Simulation summary

the monoclinic Al3As2InP2(010) surface in Cm, no. 8 (4.0 Å film) was studied in DFT (r2SCAN), where its electron affinity equals 3.60 eV. the monoclinic InSb3Se6(010) surface in P21/m, no. 11 (8.2 Å film) was studied in DFT-LDA, where its electron affinity equals 4.27 eV. Within rVV10, a sheet of rhombohedral hafnium zirconium tin sulfide (HfZrSnS6) in R3, no. 146 (1 layer) is found to have an electron affinity of 6.05 eV. Within DFT-LDA, the (010) surface plane of orthorhombic cadmium mercury zinc selenide (CdHg3ZnSe5) in Imm2, no. 44 (8.5 Å film) is found to have an electron affinity of 4.72 eV.